cubic IrAsSe(100) surface [P2<sub>1</sub>3, #198] by r²SCAN → γ<sub>surf</sub> 1.35 J/m^2
hexagonal Sr<sub>2</sub>NiGe<sub>3</sub>(0001) surface [P6/mmm, #191], non-spin-polarized by r²SCAN → γ<sub>surf</sub> 1.13 J/m^2
SrHfGeO5 [C2/c], Ti on Hf's site by the study of a defect in HSE06 (with r2SCAN's lattice and size correction) → donor ionisation energy E<sub>C</sub> − E<sub>D</sub> calculated with HSE06 4.42 eV, HSE06 defect acceptor level above the VBM 4.25 eV, depth of the deepest CTL from the closest band edge (HSE06 hybrid functional) 1.26 eV
MgNbOF5·4H2O [P21] by r2SCAN+U+rVV10 → lowest formation energy of an A<sub>B</sub> + B<sub>A</sub> antisite defect pair 1.94 eV
trigonal NaZr<sub>3</sub>Te<sub>6</sub>(0001) surface [P-3m1, #164] by rev-vdW-DF2 → γ<sub>surf</sub> 0.21 J/m^2
tetragonal MnCuZn<sub>6</sub> [P4/mmm, #123] by r²SCAN → formation energy from the elements -0.07 eV/atom
monoclinic Ag<sub>2</sub>BeSnSeS<sub>3</sub> [Cm, #8], neutral Va<sub>Se</sub> defect, Se-rich growth conditions by r2SCAN+rVV10 → E<sub>form</sub> 1.14 eV
trigonal MoSeS(0001) surface [P-3m1, #164] by r2SCAN+rVV10 → VBM depth below vacuum 4.86 eV
tetragonal Ta<sub>5</sub>Ga<sub>3</sub> [I4/mcm, #140] by RPBE → energy of hydrogen adsorption with the revised Perdew–Burke–Ernzerhof (RPBE) functional -1.07 eV
monoclinic Na<sub>2</sub>ZnSiO<sub>4</sub> [Pc, #7] by r²SCAN → D<sub>calc</sub> 3.39 g/cm3, energy above the lowest-energy combination of other phases -19 meV atom⁻¹, E<sub>coh</sub> per atom 4.80 eV/atom [experiment: density 3.4 g/cm³ (single crystal)]
orthorhombic AgAsSe [Pnma, #62] by r2SCAN+rVV10 → formation energy from the elements -0.06 eV/atom
triclinic Sr<sub>4</sub>SnN<sub>4</sub> [P-1, #2] by r2SCAN+rVV10 → D<sub>calc</sub> 5.07 g/cm3, energy above the lowest-energy combination of other phases 23 meV atom⁻¹, E<sub>coh</sub> per atom 4.14 eV/atom
ZnAlSbTe [Pmn21] by r2SCAN+rVV10 → volume per atom 28.6 Å³ per atom
orthorhombic TbAuGa<sub>2</sub> [Cmcm, #63], compare: mixture by BEEF-vdW against the same mixture → formation energy from competing phases (BEEF-vdW) -19 meV atom⁻¹
Pd4S [P-421c] by r²SCAN → incompressibility 157 GPa
monoclinic Tl<sub>3</sub>BiTe [P2<sub>1</sub>/m, #11] by r2SCAN+rVV10 → shear modulus μ 9 GPa, E 25 GPa